Computed values

Task: estimate the HSE result for a Ge-on-As substitution (site 1 of 2) in As₃P₂SbSc₆ (P-1) (1/9 substitution) (remark: doubtful: it includes the strain energy of another functional's geometry).
Answer: substitution energy 1.96 eV

Q: What does HSE give for a Cd-on-Nb substitution in δ′-niobium mononitride (P6₃/mmc) (1/18 substitution) (remark: doubtful: it includes the strain energy of another functional's geometry)?
A: The substitution energy is 5.32 eV.

Q: What does LDA give for a Ga-on-Mg substitution in BaH₄Mg (Cmcm) (1/8 substitution) (remark: doubtful: it includes the strain energy of another functional's geometry)?
A: The substitution energy is 2.02 eV.

Q: What does r²SCAN give for Zr substituting for Y in YScPt (P31m) (1 in 9)?
A: The substitution energy is 0.51 eV.